Calculated properties

Q: What does OFR2 give for HfMo₂NbN₄ (space group Pmm2) (remark: doubtful: it includes the strain energy of another functional's geometry)?
A: The heat of formation is -1.09 eV per atom.

Task: estimate the DFT (PBEsol) result for ordered Ba₀.₅Sr₀.₂₅Ca₀.₂₅O₂ (space group Immm).
Answer: heat of formation -1.91 eV per atom

Task: estimate the WC result for SrO (strontium oxide) (space group P4₂/mnm) (lattice fixed to that of BaO).
Answer: lowest zone-centre optic mode frequency (negative when imaginary) 73.82 cm⁻¹

Q: What does PET-OMat-S (machine-learned potential) give for Sr2Rh2GeSi (space group P4mm) (remark: without LO-TO splitting)?
A: The highest phonon wavenumber at q = 0 (without LO–TO splitting) is 338 cm⁻¹.